Simulation summary

PBEsol run on ordered Rb₀.₅K₀.₅Br₀.₅I₀.₅(1 1 0) surface in P4/mmm, 3.5 Å thick layer finished: electron affinity = 1.6 eV
LDA run on Li₆S₂Se(1 0 1) surface in I4/mmm, 4.0 Å thick layer finished: electron affinity = 2.0 eV
r2SCAN run on MgPb₂SSe₂(0 1 0) surface in Imm2, 11.8 Å thick layer finished: electron affinity = 3.2 eV
LDA run on ordered Cs₀.₅Rb₀.₅CdP(11-20) surface in P-3m1, 11.0 Å thick layer finished: electron affinity = 3.1 eV
HISS run on Sr2Sc2O5 in C2/m, (110) surface, 7.7 Å film finished: electron affinity = 0.8 eV
MS1 run on HfTiSnS₆ in R3, 2D sheet, layer count 2 (remark: doubtful: the cells may differ in a second way, such as a distortion that only some of them made, so their differences needn't come from the stated change) finished: electron affinity = 5.9 eV
MS1 run on Bi₃InSb₂Te₉, neutral tellurium vacancy (site 7 of 9) in a sheet, 30 atoms per supercell finished: electron affinity = 4.5 eV
r²SCAN+SOC run on Pb3CdS2Se2 in R-3m, (11-20) surface, 10.4 Å film finished: electron affinity = 4.4 eV